Formula, System, Theory, Remark, Result
Ti at the Ir(111)/3C-SiC(111) coincidence interface with Si-terminated SiC, "one solute atom per 0.77 nm², matched at 4:3 surface cells, rotated by 30°, SiC strained by 1.9% and 1.9%", RPBE, "not checked against measurements; an idealized interface, with no sites tried inside the SiC", "minimum segregation energy over all sites, relative to a substitutional site in bulk Ir (negative if bound) -0.18 eV"
Mg at the Σ7 (321)[-111] symmetric tilt grain boundary in fcc Ir, one solute atom per 0.83 nm², PBEsol, the same calculation in r2SCAN missed its lab check, "minimum segregation energy over all sites, relative to a substitutional site in bulk Ir (negative if bound) -0.19 eV"
Co at the CSL interface of Ir(111) with two graphene layers, "substituting on the most open Ir site, one solute atom per 0.83 nm², matched at 13:16 surface cells, rotated by 13.9°, graphene strained by -0.5% and -0.5%", r²SCAN+rVV10, "not checked against measurements; an idealized interface, with no sites tried inside the graphene", energy of the segregated solute minus that of the solute on a substitutional site in bulk Ir -0.01 eV
Ti segregant at the Al-terminated Ir(111)/α-Al₂O₃(0001) coincidence interface, "one solute atom per 0.77 nm², matched at 3:1 surface cells, rotated by 30°, Al2O3 strained by -1.1% and -1.1%", r2SCAN, "not checked against measurements; an idealized interface, with no sites tried inside the Al2O3; the cell's two interfaces act on each other across the thin layer", "minimum segregation energy over all sites, relative to a substitutional site in bulk Ir (negative if bound) -0.57 eV"